Simulation summary

DD-r²SCANH with spin-orbit coupling predicts that CsRb(SH)2 (I4/m) has a computed band gap E_g of 6.0 eV.
HSEsol gives 2H-GaSb an average volume per atom of 28 Å³ per atom.
G0W0@r²SCAN (with r²SCAN's spin-orbit coupling added) gives α-La₂S₃ a minimum vertical band gap from one-shot GW with spin-orbit coupling of 2.07 eV and a computed energy of the minimum direct gap above E_g in G₀W₀ with SO coupling of 0.00 eV.
DFT (r2SCAN) gives CaCN₂ (R3̄m, no. 166) a net magnetic moment μ of 0.0 μB per atom.
DFT (r2SCAN) gives CrHoO₃ (Pnma, no. 62) (remark: without scattering by spins) an aa component of the lattice thermal conductivity tensor at 300 K (BTE with r2SCAN force constants) of 9.89 W/(m·K), a lattice thermal cond. κ_latt ∥ b (T = 300 K, r2SCAN, Boltzmann eq.) of 8.87 W/(m·K), a κ_L along c at 300 K (r2SCAN-BTE) of 9.08 W/(m·K), an isotopically pure average lattice thermal conductivity at 300 K (r2SCAN, BTE) of 9.32 W/(m·K) and a lattice contribution to the thermal conductivity at 300 K, maximized over direction (Boltzmann equation, r2SCAN functional) of 9.89 W/(m·K).
Measurements on CdO (Fm-3m) find a mean surface energy of 0.5 J/m² (rough surface enthalpy from heat of dissolution of powder, heat of solution calorimetry). DFT (r2SCAN) gives a CdO(0001) slab (P6₃/mmc, no. 194) a surface energy of 0.6 J/m2.
DFT (r2SCAN) gives CdMgSe₂ (Pna2₁, no. 33) (temperature: 300) a κ_L along c at 300 K (r2SCAN-BTE) of 5.28 W/(m·K).
r²SCAN+rVV10 predicts that GaZnAgTe₃ (Cm, no. 8) has an E_f of -0.4 eV per atom.